[DFT (r2SCAN)] Ru at the coherent interface of Ir(111) with Ru(0001), substituting for Ir 1.1 Å from the interface plane, one solute atom per 0.77 nm², matched at 1:1 surface cells, rotated by 0°, Ru strained by 0.5% and 0.5% (remark: not checked against measurements; an idealized interface, with no sites tried inside the Ru): segregation energy from a substitutional site in bulk Ir (negative if bound) = 0.15 eV
[PBEsol ΔSCF on r2SCAN+rVV10 geometries] non-passivated (11-20) surface of 4H-SiC, Cl atom (bonded to Si, and to Si of the surface) of intact adsorbed SiMe3Cl, at a coverage of 0.93/nm² (remark: not checked against measurements; at best metastable, as a reacted form is lower): core-level Cl 2p3/2 binding-energy shift (relative to Cl bonded to Si in gaseous SiMe3Cl) = 0.40 eV
[DD-PBE0 on HSE06 geometries] c-BN, B on the N site, charge +3, spin 1/2, about C1 symmetry, nucleus: B with 3 N at 1.52 to 1.57 Å and 1 B at 1.74 Å, 1.74 Å from the atom with the most spin (remark: this charge is never the stable one): isotropic ¹¹B hyperfine coupling a = 44.4 MHz, axial ¹¹B hyperfine coupling b (A∥ = a + 2b) = 17.9 MHz, quadrupole coupling eQVzz/h of ¹¹B = 0.93 MHz, net spin on the atom (in its Voronoi cell) = 0.183 electrons
[PBEsol on r2SCAN geometries] an extra Rh atom in amorphous Zr2Al2O7, Fermi level at mid-gap (remark: not checked against measurements; a learned potential made the glass): most stable charge state = 1 e
[optB86b-vdW on r2SCAN geometries] Rh1 Si1 (Pnma), vacancy-mediated migration of vanadium, Rh-substitutional, in a pair with V_Rh, axes chosen so that c > a > b (remark: not checked against measurements): solute-vacancy binding energy (positive if they attract) = 0.22 eV
[ωB97X-D3(BJ)] Al(C2H4)(C2H5)2 + NH3 abstraction channel of the gas-phase Al(C2H5)3 + NH2 reaction: C-H distance (reacting bond in the first reactant) = 1.10 Å, C-H Mayer bond order (reacting bond in the first reactant) = 0.96, Hirshfeld charge on the Al in the first reactant = 0.57 e, Hirshfeld charge on the C at the reaction site in the first reactant = -0.12 e
[DD-PBE0 on HSE06 geometries] α-Al2O3 (R-3c), C on Al's site next to F on O's site, charge +1, spin 1/2, about C1 symmetry, nucleus: F with 3 Al at 1.85 to 2.11 Å, part of the defect, 2.97 Å from the atom with the most spin: isotropic ¹⁹F hyperfine coupling a = 10.0 MHz, axial ¹⁹F hyperfine coupling b (A∥ = a + 2b) = 2.10 MHz, net spin on the atom (in its Voronoi cell) = 0.001 electrons
[harmonic transition-state theory on RPBE//rev-vdW-DF2] ALD surface step Ni(CH2CHCH2)2* + H* → Ni(CH2CHCH2)* + CH3CHCH2* on the Ni-terminated δ-Ni2Si(100) slab (b < a < c convention) (remark: the barrier may be far too high, as the path may not begin at the reactant's lowest pose): log10 of the forward rate constant in s⁻¹ (200 °C, per site at unit coverages) = 3.8, log10 of the forward rate constant in s⁻¹ (300 °C, per site at unit coverages) = 5.4, log10 of the forward rate constant in s⁻¹ (400 °C, per site at unit coverages) = 6.5
[PBE0-D3(BJ)/SMD//B3LYP-D4] aqueous cleavage of the Ge-H bond of GeH2(GeH3)-H (a cluster model of germanium) by F⁻ with NH4⁺, 3 additional explicit water molecules, 1 M preassociated etchant, direct pathway without adduct formation (remark: this method missed its lab check; ωB97M-V's barriers for Ge and SiGe are far above those from measured etch rates): Gibbs energy barrier at 25 °C (largest rise from the reactants or any minimum reached first) = 141.3 kJ/mol, log10 of the Eyring rate per bond in s⁻¹ (25 °C, 1 mol/L of preassociated etchant) = -12.0
[DFT (r2SCAN)] amorphous multicomponent oxide with In, Ga and Zn cations in a mole ratio of 2:1:2, Ga atom (bonded to 4 O; 3.59 Å from the defect) at interstitial H (charge -1; as a hydroxyl; nearest metals In at 2.7 Å, Zn at 2.7 Å, Zn at 2.7 Å, Ga at 2.9 Å and Zn at 3.0 Å) (remark: such values missed their lab check; a learned potential made the glass; metals trap two of the electrons, and in HSE06 such forms are almost never as stable as charge +1; includes a lasting rearrangement of the glass): quadrupole coupling C_Q of ⁷¹Ga = 9.6 MHz, field-gradient asymmetry η = 0.49
[DFT (r2SCAN)] Fe on Ga's site with added H near the interface of Al2O3 on GaN(0001), 3.4 Å into the GaN from interface 1, the Ga face, (0001), of GaN against Al2O3 (remark: one site in one model; the passivant doesn't stay bonded at the defect; its depth differs with its charge; not checked against measurements): binding energy (positive if bound) relative to interstitial H 5.1 Å into the GaN (Fermi level at the VBM of GaN) = 0.20 eV
[DD-r2SCAN] monoclinic HfO2 (P21/c), N–Ta complex (N_O–Ta_Hf), O site in a shell of 3 Hf, mean radius 2.08 Å, charge states +3 and +2 with net moments of 1 μB and 0 μB respectively, the +3 state being metastable (remark: one charge is never the lowest (negative U); the pair isn't bound at some charges): transition level above valence band (+3/+2) = 1.78 eV, transition level below conduction band (+3/+2) = 4.80 eV
[hybrid DFT (HSE06)] monoclinic ZrO2 (P21/c), Ca on Zr's site next to a vacancy of O, charge +1, spin 1/2, on the O site with 3 Zr at a mean 2.09 Å, about C1 symmetry, nucleus: Ca with 6 O at 2.21 to 2.33 Å, part of the defect, 2.27 Å from the atom with the most spin (remark: this charge is never the stable one; the isotropic part lacks core polarization): principal ⁴³Ca hyperfine value (smallest in size) = 0.70 MHz, principal ⁴³Ca hyperfine value (middle in size) = 2.67 MHz, principal ⁴³Ca hyperfine value (largest in size) = 2.76 MHz
[PBEsol (partly with r2SCAN force constants) + T-matrix and Boltzmann transport] wurtzite GaN (P63mc), Cu on Ga's site, neutral, 2 unpaired electrons, 1e20 defects/cm³, averaged over directions (remark: the same calculation in r2SCAN missed its lab check; leaves out scattering by the defect's spin or reorientation; rough, as its electronic state depends on the k-points; sensitive to a small gap between the defect's levels): reduction of the lattice thermal conductivity at 300 K = 67 %, added thermal resistivity at 300 K = 9.2 m K/kW
[rev-vdW-DF2] reaction Rh(cod)(Cp)* → Rh(cod)* + (Cp)* on Rh(111) precovered with 5.7 NH per nm², 1.57 nm² cell, cod: 1,5-cyclooctadiene (remark: this method missed its lab check on clean surfaces' barriers; the barrier may be too high, as the path starts above the reactants' lowest state; a lower path may have been missed): activation barrier from the adsorbed reactant = 2.41 eV, energy of the transition state relative to the gas-phase reactant = 1.36 eV
[BEEF-vdW on rev-vdW-DF2 geometries] H-terminated diamond(111), with one H on each top C atom, ordered monolayer of the alkene C10H20 (C-H* + R-CH=CH2 → C-CH2CH2R*, R = octyl), coverage 4.56 molecules nm⁻², 1 per surface cell (remark: not checked against measurements): reaction energy per molecule (from the uncoated surface and the gas, negative if favourable) = -0.41 eV
[DFT-PBEsol] C diffusion along the coincidence interface of Rh(111) with TiN(001), 16:11 coincidence cell, rotation angle 4.3°, TiN strained by 2.4% and -0.8% (remark: the same calculation in r2SCAN missed its lab check; an idealized interface): activation energy including any defect formation (along [-101]) = 1.59 eV, activation energy including any defect formation (along [1-21]) = 1.59 eV, activation energy in the easiest direction minus the bulk's = -0.23 eV, activation energy in the easiest direction minus the bulk's, plus the segregation energy = -1.08 eV
[HSE06-D3(BJ)//r2SCAN+rVV10] (101)-oriented alpha-cristobalite SiO2 with a silanol number of 4.9 OH/nm2 (all single silanols), reaction O-InMe(dmp)* + NH3 → O-In(NH2)(dmp)* + CH4 (co-reactant's ligand exchange; following O-H* + InMe2(dmp) → O-InMe(dmp)* + CH4; the grafted In is bonded to one O of the surface; dmp = 3-dimethylaminopropyl), cell area 1.63 nm²: calculated gap of the thin slab with its surface states (before the step) = 5.44 eV, highest occupied level of the slab (before the step, relative to vacuum) = -6.30 eV, lowest unoccupied level of the slab (before the step, relative to vacuum) = -0.86 eV
[DFT (r2SCAN)] amorphous multicomponent oxide with In, Ga and Zn cations in a mole ratio of 1:4:1, Ga atom (bonded to 4 O; to 5 O without the defect; 3.21 Å from the defect) at an O vacancy (charge 0; the missing O was bonded to 1 In, 1 Ga and 1 Zn; nearest metals In at 2.3 Å, Zn at 2.3 Å, Ga at 2.6 Å, Ga at 2.6 Å and Zn at 3.2 Å) (remark: not checked against measurements; a learned potential made the glass; it may ionize in a larger cell; includes a lasting rearrangement of the glass; with the core hole its sign may differ): initial-state Ga 1s binding-energy shift (relative to its element's mean in the defect-free film) = 0.07 eV, initial-state Ga 1s binding-energy shift (relative to the same atom without the defect) = 0.15 eV
[B2GP-PLYP-D3(BJ)//ωB97X-D3(BJ)] gas-phase dissociative ionization e⁻ + SeMePh → SePh + CH3⁺ + 2 e⁻ (remark: not checked against measurements): thermochemical threshold energy at 0 K = 12.26 eV
[r2SCAN on HSE06 geometries] Hf1 O4 Zr1 (Pc), F–Y complex (F_O–Y_Zr), polar orthorhombic phase, Hf and Zr in alternate (001) planes, charge +1, spin 1/2, on the O site with 1 Hf and 2 Zr at a mean 2.11 Å, about C1 symmetry, nucleus: O with 2 Hf at 2.05 to 2.29 Å and 1 Zr at 2.17 Å, 2.39 Å from the atom with the most spin (remark: a lower, rearranged state exists): quadrupole coupling eQVzz/h of ¹⁷O = -4.24 MHz, net spin on the atom (in its Voronoi cell) = 0.273 electrons
[optB88-vdW//rev-vdW-DF2] SiHF2* → SiF2* + H* on Si-terminated ZrSi2(021) (c < a < b) (remark: the same calculation in rev-vdW-DF2 missed its lab check): activation barrier from the adsorbed reactant = 0.68 eV
[hybrid DFT (HSE06)] Al4Sb3As (P-43m), interstitial Ni, an ordered alloy (remark: a lower state may be missing; unreliable, as a larger cell changes the relaxation energy greatly; this method missed its lab check on levels): relaxation energy (hole capture at charge 0) = 0.50 eV
[r2SCAN on HSE06 geometries] O4 Si1 Zr1 (I41/amd), La incorporated on the Zr sublattice, charge +1, spin 1, about C1 symmetry, nucleus: Si with 4 O at 1.60 to 1.65 Å, 1.65 Å from the atom with the most spin (remark: the defect's images may have set the spin's place; the isotropic part lacks core polarization): isotropic ²⁹Si hyperfine coupling a = 12.1 MHz, axial ²⁹Si hyperfine coupling b (A∥ = a + 2b) = -0.41 MHz
[optB86b-vdW on r2SCAN geometries] N1 W1 (Pm-3m), Ge diffusing interstitially (remark: not checked against measurements): migration barrier (in all three dimensions) = 4.82 eV, solution energy at the highest saddle (against bulk Ge) = 7.44 eV
[DFT (r2SCAN)] rhombohedral LaAlO3, Sb incorporated on the Al sublattice, net charge +2 e (remark: such values missed their lab check): initial-state O 1s binding-energy shift from the perfect crystal (mean over 6 atoms 1.9 Å from the defect's centre) = 1.27 eV
[hybrid DFT (HSE06)] N_O defect near the interface of SiO2 with the polar faces of GaN, interface 2 between GaN (N face, (000-1)) and amorphous SiO2, 1.2 Å into the SiO2, 2 Si nearest neighbours (remark: one site in one model; includes a wider rearrangement of the stack; not converged with the cell's size; this method missed its lab check): transition level above valence band of GaN (+2/+1) = 0.47 eV, transition level below conduction band of GaN (+2/+1) = 2.74 eV, transition level above valence band of amorphous SiO2 (+2/+1) = 1.52 eV, transition level below conduction band of amorphous SiO2 (+2/+1) = 5.95 eV, transition level above valence band of GaN (+1/-1) = 2.19 eV, transition level below conduction band of GaN (+1/-1) = 1.02 eV
[PBEsol on rescaled r2SCAN geometries] Cu (Fm-3m), Co-H pair (Co on Cu's site and interstitial H), 3.99 Å pair in a 108-site cell, 1 host atom common to both first shells, H–Cu coordination number 6 (remark: not checked against measurements): binding energy (positive if they attract) = 0.017 eV
[harmonic transition-state theory on RPBE//rev-vdW-DF2] elementary reaction cyclo[CH(SiH2)CHCHCHCH]_ads → cyclo[CH(SiH)CHCHCHCH]_ads + H_ads over Mo/Si-terminated tetragonal-phase MoSi2(110): log10 of the forward rate constant in s⁻¹ (200 °C) = 11.1, log10 of the forward rate constant in s⁻¹ (300 °C) = 11.5, log10 of the forward rate constant in s⁻¹ (400 °C) = 11.8, log10 of the backward rate constant in s⁻¹ (300 °C, per site at unit coverages) = 11.8
[DFT (r2SCAN)] La2 O3 (P-3m1), A-type, tensile strain applied along [2-1-10], all other stresses kept at zero (remark: past the first instability in r2SCAN): volume change (at 22.5% tensile strain) = 9.6 %, volume change (at 25% tensile strain) = 10.6 %, volume change (at 27.5% tensile strain) = 9.2 %
[hybrid DFT (HSE06)] Al vacancy near the interface of SiO2 on polar Al0.25Ga0.75N surfaces, depth 3.1 Å into Al0.25Ga0.75N from interface 1 (metal-face Al0.25Ga0.75N(0001)/SiO2 interface), bonded to 4 N (remark: one site in one model; the defect moves or rebonds away from this site; not converged with the cell's size; an unsure charge correction; this method missed its lab check): effective correlation energy U (charge +3) = 0.96 eV
[optB88-vdW//rev-vdW-DF2] elementary step HCOOH* → HCO* + OH* over Ir(111) in the presence of 2.9 preadsorbed PF3 species per nm², supercell area of 1.03 nm² (remark: the same calculation in rev-vdW-DF2 missed its lab check on clean surfaces' barriers; any barrier to entering the layer is left out): energy of the transition state relative to the gas-phase reactant = -0.37 eV